{"formula": "ordered Cs0.5Rb0.5O", "sg": "Aem2", "case": "C2 ordering, 50% unlike pairs", "xc": "r²SCAN", "energy per atom referenced to the C2/c atomic arrangement [meV/atom]": -0.272}
{"formula": "NaSbTe2", "sg": "Fdd2", "xc": "PET-OMat-S (machine-learned potential)", "remark": "doubtful: the cells may differ in a second way, such as a distortion that only some of them made, so their differences needn't come from the stated change", "energy per atom referenced to the C2/c atomic arrangement [meV/atom]": 5.679}